DFT results

MgCdTe2 in Amm2, no. 38 / r2SCAN+rVV10 / √⟨u²⟩ per Cartesian component for Mg at 298 K 0.154 Å / √⟨u²⟩ per Cartesian component for Cd at 298 K 0.162 Å / √⟨u²⟩ per Cartesian component for Te at 298 K 0.147 Å
TiHg in P4/mmm, no. 123 / DFT-r2SCAN / TMF 344 K / maximum spin-wave velocity 5.8 km s⁻¹
Ni2Mn3O8 in C2/m, no. 12 / DFT-r2SCAN / Curie temperature 258 K / TMF 341 K / spin-wave stiffness constant D 298 meV Å² / exchange stiffness A 4.6 pJ/m
KOsH2Cl8 in P-1, no. 2 / r2SCAN+rVV10 / electric field gradient Vzz at Os -6.27 ×10²¹ V/m² / Os quadrupolar asymmetry parameter ηQ 0.91
Ca2IrPt3Al4 in P-4m2, no. 115 / DFT-r2SCAN / electric field gradient Vzz at Ir 18.1 ×10²¹ V/m² / Ir quadrupolar asymmetry parameter ηQ 0.00
chalcopyrite-type zinc tin antimonide, point defect v_Zn / DFT-HSE06 (remark: further charges may be stable) / trap level Et − Ev (0/2-) 0.16 eV / trap depth Ec − Et (0/2-) 0.42 eV
La2AgAu in Pmc21, no. 26, 197Au Mössbauer effect / DFT-r2SCAN / Mössbauer quadrupole splitting of gold -2.08 mm/s / electric field gradient Vzz at Au -18.6 ×10²¹ V/m² / Au quadrupolar asymmetry parameter ηQ 0.57
Sm2Zn(SO4)2(TeO3)2 in P-1, no. 2, at 300 K / DFT-r2SCAN / phonon thermal conductivity in the a direction inside one 100 nm grain 2.1 W/mK / κL ∥ b (within one 100 nm grain) 1.4 W/mK / lattice thermal conductivity along the c axis within a single 100 nm grain 1.5 W/mK
ZnSnSb2(100)/CuInTe2(001) heterointerface, fit 2 / DFT-HSE06 (remark: not checked against measurements) / Ev(film) - Ev(substrate) 0.03 eV / Ec(film) - Ec(substrate) -0.44 eV
Ca2CuIrN2 in Pmmm, no. 47 / DFT-r2SCAN / electric field gradient Vzz at Ir -64.1 ×10²¹ V/m² / Ir quadrupolar asymmetry parameter ηQ 0.09 / magnitude of the Ir quadrupole coupling constant 1264 MHz / highest-frequency Ir NQR line 633 MHz
Sc6AuIn5 in Cmmm, no. 65 / DFT-r2SCAN / electric field gradient Vzz at Au -12.5 ×10²¹ V/m² / Au quadrupolar asymmetry parameter ηQ 0.04 / magnitude of the Au quadrupole coupling constant 165 MHz / highest-frequency Au NQR line 82.6 MHz
TaMnFeGe in F-43m, electrons / HSE06 + spin-orbit coupling / S at carrier concentration 1e+18 cm⁻³ and T = 900 K -584 μV K⁻¹ / S at carrier concentration 1e+19 cm⁻³ and T = 900 K -389 μV K⁻¹ / S at carrier concentration 1e+20 cm⁻³ and T = 900 K -200 μV K⁻¹ / S at carrier concentration 1e+21 cm⁻³ and T = 900 K -60 μV K⁻¹
a-Al0.9Ga0.1O1.5–InAlAs2 interface / DFT-r2SCAN (remark: a learned potential made the glass; this method failed its lab check) / mass density of the insulator 3.172 g/cm3 / insulator ε∞ 2.747
Ba2SrGa in Cmcm, no. 63 / r2SCAN+rVV10 / magnitude of the Sr quadrupole coupling constant 49.8 MHz / highest-frequency Sr NQR line 8.30 MHz / electric field gradient Vzz at Ga 5.79 ×10²¹ V/m² / Ga quadrupolar asymmetry parameter ηQ 0.66 / magnitude of the Ga quadrupole coupling constant 23.9 MHz / highest-frequency Ga NQR line 12.8 MHz
Ba4RhP in C2/m, no. 12 / r2SCAN+rVV10 / convex hull distance ΔE_hull 44 meV per atom / cohesive energy Ec 3.64 eV per atom / D(EF) 0.18 per eV per atom / bare linear specific-heat coefficient γb 2.52 mJ/(mol K²) / ρ_calc 4.13 g/cm3
a-SnO2-ZnO-SiO2 (23 mol% ZnO and 21 mol% SiO2, balance SnO2) / r2SCAN with HSE06's shift (remark: a learned potential made the glass) / computed E_Tauc 2.621 eV